Q: What does HSE give for Bi2FeAlO6 (space group R3) (+4.5% shear strain between [1-100] and [0001])?
A: The net spin moment is 0.50 μB/atom.